Simulation summary

Crystal; Case; Theory; Remark; Result
InGaZnO₄ (amorphous, quench rate = 270 K/ps); "Ga atom (neighbours O at 1.80, 1.82 and 1.83 Å; nearest metal Zn at 3.11 Å; 1.75 Å from the defect) with the most spin in its sphere at an O vacancy (charge +1; the missing O was bonded to 1 In, 1 Ga and 2 Zn; nearest metals Ga at 1.8 Å, Zn at 2.1 Å, In at 2.3 Å, Zn at 2.7 Å and Ga at 3.5 Å)"; LAK on r2SCAN geometries; "a learned potential made the glass; it may ionize in a larger cell; this form is never the stable one in HSE06"; "integrated s spin density within the atom's PAW sphere 0.053 electrons; atomic p spin population (PAW sphere) 0.064 electrons; spin-up minus spin-down d occupation in the atom's PAW sphere 0.010 electrons"
amorphous 3:1:1 indium-gallium-zinc oxide; "O atom (neighbours In at 2.09 Å (which has 5 O), In at 2.19 Å (6 O), In at 2.27 Å (5 O), In at 2.27 Å (5 O); 2.54 Å from the defect) at an O vacancy (charge +1; the missing O was bonded to 3 In and 1 Zn; nearest metals In at 2.1 Å, In at 2.3 Å, Zn at 2.6 Å, In at 2.7 Å and Zn at 2.9 Å)"; r²SCAN; "a learned potential made the glass; it may ionize in a larger cell; this form is never the stable one in HSE06"; "integrated s spin density within the atom's PAW sphere 0.006 electrons; atomic p spin population (PAW sphere) 0.018 electrons"
amorphous gallium zinc oxide with an atomic Ga:Zn ratio of 1:1; "O atom (neighbours Ga at 1.84 Å (which has 3 O), Ga at 1.87 Å (4 O), Zn at 2.09 Å (5 O); 2.57 Å from the defect) at an O vacancy (charge +1; the missing O was bonded to 2 Ga and 2 Zn; nearest metals Zn at 1.9 Å, Ga at 2.0 Å, Ga at 2.5 Å, Zn at 2.6 Å and Zn at 3.1 Å)"; LAK on r2SCAN geometries; "a learned potential made the glass; this form is never the stable one in HSE06"; "integrated s spin density within the atom's PAW sphere 0.006 electrons; atomic p spin population (PAW sphere) 0.043 electrons"
amorphous In-Ga-Zn oxide (In:Ga:Zn = 2:3:1); "Ga atom (neighbours O at 1.84, 1.87, 1.88 and 1.88 Å; nearest metal Ga at 3.23 Å; 4.31 Å from the defect) at an O vacancy holding one H (charge 0; as H on metal; the missing O was bonded to 2 In and 2 Ga; nearest metals In at 1.7 Å, Zn at 1.8 Å, Ga at 2.2 Å, Ga at 3.2 Å and Ga at 3.6 Å)"; HSE06 on r2SCAN geometries; "a learned potential made the glass; it may ionize in a larger cell; this form is never the stable one in HSE06"; "integrated s spin density within the atom's PAW sphere 0.005 electrons; atomic p spin population (PAW sphere) 0.004 electrons; spin-up minus spin-down d occupation in the atom's PAW sphere 0.001 electrons"
amorphous 1:3:6 indium-gallium-zinc oxide; "Zn atom (neighbours O at 2.00, 2.02, 2.03, 2.10 and 2.29 Å; H at 1.79 Å; nearest metal Ga at 2.87 Å; 1.79 Å from the defect) at interstitial H (charge 0; as H on metal; nearest metals Zn at 1.8 Å, Ga at 2.8 Å, Zn at 2.9 Å, Zn at 3.0 Å and Zn at 3.2 Å)"; r²SCAN; "a learned potential made the glass; the structure isn't a minimum in HSE06; this form is never the stable one in HSE06"; "integrated s spin density within the atom's PAW sphere -0.003 electrons; atomic p spin population (PAW sphere) 0.017 electrons; spin-up minus spin-down d occupation in the atom's PAW sphere 0.071 electrons"
amorphous Ga2O3; "Ga atom (neighbours O at 1.84, 1.85, 1.86 and 1.95 Å; nearest metal Ga at 2.94 Å; 2.07 Å from the defect) at an O vacancy (charge +1; the missing O was bonded to 4 Ga; nearest metals Ga at 1.7 Å, Ga at 2.1 Å, Ga at 2.2 Å, Ga at 2.3 Å and Ga at 3.3 Å)"; r²SCAN; "a learned potential made the glass; this form is never the stable one in HSE06"; "integrated s spin density within the atom's PAW sphere 0.007 electrons; atomic p spin population (PAW sphere) 0.010 electrons; spin-up minus spin-down d occupation in the atom's PAW sphere 0.009 electrons"
amorphous 1:1:4 indium-gallium-zinc oxide; "Zn atom (neighbours O at 1.93, 1.95 and 1.99 Å; nearest metal Zn at 2.89 Å; 1.93 Å from the defect) at an O vacancy (charge +1; the missing O was bonded to 4 Zn; nearest metals Zn at 1.8 Å, Zn at 1.9 Å, Zn at 2.0 Å, Zn at 2.3 Å and Ga at 3.5 Å)"; LAK on r2SCAN geometries; "a learned potential made the glass; this form is never the stable one in HSE06"; "integrated s spin density within the atom's PAW sphere 0.020 electrons; atomic p spin population (PAW sphere) 0.035 electrons; spin-up minus spin-down d occupation in the atom's PAW sphere 0.010 electrons"
amorphous 1:3:2 indium-gallium-zinc oxide; "Ga atom (neighbours O at 1.84, 1.88, 1.90, 2.09 and 2.10 Å; nearest metal Zn at 3.04 Å; 4.66 Å from the defect) at an O vacancy holding one H (charge 0; as H on metal; the missing O was bonded to 1 In and 2 Ga; nearest metals Ga at 1.6 Å, Ga at 1.9 Å, In at 2.5 Å, Zn at 3.3 Å and In at 3.5 Å)"; LAK on r2SCAN geometries; "a learned potential made the glass; it may ionize in a larger cell; this form is never the stable one in HSE06"; "integrated s spin density within the atom's PAW sphere 0.004 electrons; atomic p spin population (PAW sphere) 0.004 electrons; spin-up minus spin-down d occupation in the atom's PAW sphere 0.001 electrons"
amorphous indium zinc oxide with an atomic In:Zn ratio of 1:3; "Zn atom (neighbours O at 1.95, 1.98 and 2.04 Å; nearest metal Zn at 2.81 Å; 1.84 Å from the defect) with the most spin in its sphere at an O vacancy (charge +1; the missing O was bonded to 2 In and 2 Zn; nearest metals Zn at 1.8 Å, In at 2.1 Å, Zn at 2.2 Å, In at 2.9 Å and Zn at 3.0 Å)"; r²SCAN; "a learned potential made the glass; it may ionize in a larger cell; this form is never the stable one in HSE06"; "integrated s spin density within the atom's PAW sphere 0.064 electrons; atomic p spin population (PAW sphere) 0.050 electrons; spin-up minus spin-down d occupation in the atom's PAW sphere -0.003 electrons"
amorphous indium zinc oxide with an atomic In:Zn ratio of 2:1; "In atom (neighbours O at 2.07, 2.09, 2.18 and 2.26 Å; H at 2.33 Å; nearest metal Zn at 2.84 Å; 1.97 Å from the defect) at an O vacancy holding one H (charge 0; as H on metal; the missing O was bonded to 2 In and 1 Zn; nearest metals In at 2.0 Å, In at 2.0 Å, Zn at 3.0 Å, Zn at 3.3 Å and In at 3.7 Å)"; HSE06 on r2SCAN geometries; "a learned potential made the glass; it may ionize in a larger cell; this form is never the stable one in HSE06"; "integrated s spin density within the atom's PAW sphere 0.013 electrons; atomic p spin population (PAW sphere) 0.012 electrons; spin-up minus spin-down d occupation in the atom's PAW sphere 0.005 electrons"
amorphous 2:1:1 indium-gallium-zinc oxide; "In atom (neighbours O at 2.04, 2.12, 2.18, 2.27 and 2.27 Å; nearest metal Ga at 3.03 Å; 2.42 Å from the defect) at an O vacancy (charge +1; the missing O was bonded to 2 In and 1 Ga; nearest metals Ga at 1.8 Å, In at 2.1 Å, In at 2.4 Å, In at 2.8 Å and Ga at 3.4 Å)"; HSE06 on r2SCAN geometries; "a learned potential made the glass; this form is never the stable one in HSE06"; "integrated s spin density within the atom's PAW sphere 0.003 electrons; atomic p spin population (PAW sphere) 0.002 electrons; spin-up minus spin-down d occupation in the atom's PAW sphere 0.001 electrons"
amorphous 1:2:1 indium-gallium-zinc oxide; "O atom (neighbours Ga at 1.87 Å (which has 3 O), Zn at 1.96 Å (4 O), Zn at 2.08 Å (4 O), In at 2.18 Å (6 O); 2.85 Å from the defect) at an O vacancy (charge +1; the missing O was bonded to 3 Ga; nearest metals Ga at 1.8 Å, Ga at 1.9 Å, Ga at 2.1 Å, Zn at 2.7 Å and Ga at 3.6 Å)"; HSE06 on r2SCAN geometries; "a learned potential made the glass; this form is never the stable one in HSE06"; "integrated s spin density within the atom's PAW sphere 0.007 electrons; atomic p spin population (PAW sphere) 0.054 electrons"